Calculated properties

According to HSE06, W at the Al position in wurtzite AlN (charge 0, spin 3/2, about Cs symmetry, nucleus: W with 4 N at 2.00 to 2.18 Å, part of the defect and with the most spin) (remark: the ground state is unsure) has a net unpaired spin inside the atomic Voronoi polyhedron of 1.961 electrons, an integrated s spin density inside the atomic PAW sphere of 0.173 electrons, a local p-channel spin population (PAW-sphere projection) of 0.012 electrons, an atomic d spin population ρ_d (PAW sphere) of 1.661 electrons and a f-orbital spin population in the atom's PAW sphere of 0.002 electrons. At the r²SCAN on r²SCAN+rVV10 geometries level, a C atom (bonded to H, 2 C and Hf; one of 5 alike) of intact adsorbed HfCp(NMe2)3 on Si(100)-(2×1), with one F on each dimer atom (coverage 0.85 per nm²) (remark: partly dissociated, with a bond stretched by over 18%; at best metastable, as a reacted form is lower) shows a ground-state partial charge on C from Bader analysis of -0.17 e, a net Bader charge of the core-ionized carbon atom, core-hole charge included of -1.26 e, a Bader electrons gained by the adsorbate upon core-hole creation (overestimates the charge transfer) of 0.11 and a full span of initial-state C 1s XPS shifts within the set of like atoms (highest − lowest) of 0.18 eV. According to r²SCAN+rVV10, the reaction Ca-O + NH3 → Ca-NH2 + H-O of one molecule with one Ca-O bond in amorphous CaMgSi₂O₆ network (at one 2.44 Å bond picked as typical, with the attacked Ca bonded to 5 O, and the leaving O to 1 Si, 1 Mg and 2 Ca at angles of 90°, 95° and 123° to the bond, with the molecule beside it, before it reacts) (remark: a learned potential made the glass) has a net atomic charge on the attacked Ca (Bader) of 1.63 e, a Bader charge q(O) of the leaving atom of -1.61 e, a q_Bader(N of the molecule) of -1.22 e and a Bader effective charge of the H atom that undergoes transfer of 0.41 e. According to rev-vdW-DF2, the conversion of adsorbed PtF₆ and adsorbed aluminum into adsorbed PtF₅ and adsorbed AlF on Pt(111) (remark: this method puts whole depositions too far uphill) has a reaction energy for separately adsorbed reactants and products of -3.09 eV.